Computed values

Formula  Symmetry  System  Functional  Remark  Result
Ga$_7$In$_2$  P$\bar{3}$1m  -  r2SCAN meta-GGA  doubtful  density of electronic states g(E) within roughly 0.2 eV on either side of the Fermi level 0.313 states/eV per atom
IrNbSi  Pnma  in the unit cell of ZrIrSi  HSE06 hybrid DFT  -  density of electronic states g(E) within roughly 0.4 eV on either side of the Fermi level 0.235 states/eV per atom
H$_{12}$N$_3$OPSi$_6$  R3m  -  HISS+SOC  -  theoretical VBM–CBM gap 4.43 eV
AgAlO$_8$Se$_2$  C2/m  2 GPa  HSE06+BSE  -  binding energy of the first direct exciton 1.031 eV; refractive index at 589 nm including excitonic effects 1.825